We ran DFT-HSE06 on barium tetratitanate (No. 85) and found that its magnetic moment is 0.0 μB/atom.
When Sc4Cu3Zn (P4/mmm) is calculated with DFT-r2SCAN, the magnetic moment is 0.0 μB/atom.
We ran DFT-r2SCAN on Ba2SnSe3F2 (No. 62) and found that its magnetic moment is 0.0 μB/atom.
We ran DFT-HSE06 on MnTi2S6 (No. 164) (remark: the magnetic order is undecided) and found that its magnetic moment is 0.0 μB/atom.
We ran optB86b-vdW on LaReN3 (R-3c) and found that its magnetic moment is 0.0 μB/atom.
When ruthenium arsenide (No. 62) is calculated with DFT-r2SCAN, the magnetic moment is 0.0 μB/atom.
We ran r²SCAN+rVV10 on MgZn2Te3 (Imm2) and found that its magnetic moment is 0.0 μB/atom.
We ran DFT-r2SCAN on SrMg2P2 (No. 164) and found that its magnetic moment is 0.0 μB/atom.
We ran r²SCAN+rVV10 on SnSb2Te3 (P-3m1) and found that its magnetic moment is 0.0 μB/atom.
When Mg5Pd2Ga5 (No. 12) is calculated with DFT-r2SCAN, the magnetic moment is 0.0 μB/atom.
When YFeCo (Imma) is calculated with DFT-r2SCAN, the magnetic moment is 1.0 μB/atom.
When PbGe2O6 (No. 136) is calculated with DFT-r2SCAN, the magnetic moment is 0.0 μB/atom.